Computed values

formula  symmetry  system  theory  remark  formation enthalpy [eV/atom]
ordered Ta₀.₂₅Nb₀.₇₅P  Imm2  -  revPBE  -  -0.98
W₂Mn₃Si  P6₃/mmc  spins ferromagnetic  r2SCAN meta-GGA  doubtful: it includes the strain energy of another functional's geometry  -0.13
ordered Ga₀.₈₇₅Al₀.₁₂₅As₀.₇₅Sb₀.₂₅  Pm  -  MACE-MPA-0 (machine-learned potential)  -  -0.29
TiZr₂O₆  Immm  -  revPBE  doubtful: it includes the strain energy of another functional's geometry  -3.01